Compound; Case; Method; Remark; C_Q(⁷¹Ga) [MHz]; η (EFG)
amorphous InGaZnO4 of low density (5.53 g/cm³); "Ga atom (bonded to 4 O; 2.45 Å from the defect) at interstitial H (charge -1; as H on metal; nearest metals Ga at 1.5 Å, Ga at 2.5 Å, Zn at 2.8 Å, Ga at 3.3 Å and Ga at 3.4 Å)"; r2SCAN meta-GGA; "such values missed their lab check; a learned potential made the glass; usually not the lowest form at this charge; includes a lasting rearrangement of the glass"; 11.7; 0.51
amorphous In-Ga oxide (In:Ga = 3:1); "Ga atom (with a share of the trapped electrons; neighbours O at 1.86, 1.87 and 1.99 Å; nearest metal In at 2.79 Å; 1.6 Å from the defect) at an O vacancy (charge 0; the missing O was bonded to 3 In and 1 Ga; nearest metals Ga at 1.6 Å, In at 1.9 Å, In at 2.4 Å, In at 2.5 Å and In at 3.7 Å)"; LAK on r2SCAN geometries; "such values missed their lab check; a learned potential made the glass"; 20.6; 0.74